DFT results

We ran r²SCAN on CdCl2-type I2Ni and found that its K0 is 17 GPa. Experiment gives I2Ni (R-3m) a bulk modulus of 27.7 GPa (300 K, Birch-Murnaghan fit, high-pressure X-ray diffraction). We ran r2SCANh on NiO24Sn8Sr7 (space group Pm) (remark: the magnetic order is undecided) and found that its magnetic moment per atom is 0.05 Bohr magnetons per atom. When the (11-20) CuErO4Zn2 surface (space group P-3m1) is calculated with r²SCAN, the specific surface energy is 1.09 J/m². When Ba2Mg8Mn3Pd6Rh6 (space group R-3m) is calculated with r2SCAN+rVV10, the ρ is 6.95 g/cm³, the cohesive energy Ec is 4.16 eV per atom and the DOS at the Fermi level is 0.357 per eV per atom. We ran r²SCAN on Be4Ga5Al3O16 (space group P-1) and found that its ρ is 4.93 g/cm³, its decomposition energy (negative if stable) is -5 meV atom⁻¹ and its cohesive energy Ec is 5.74 eV per atom. When neutral V(Ru) in H6Mg2Ru (space group Fm-3m) is calculated with r²SCAN, the vacancy-induced change in total magnetic moment is 0.00 μ_B. We ran r²SCAN on the (10-17) LaO2Rb surface (space group R-3m) and found that its specific surface energy is 0.53 J/m². When ZrMo2O8 (space group C2/c) is calculated with r²SCAN, the ΔHf is -2.54 eV per atom.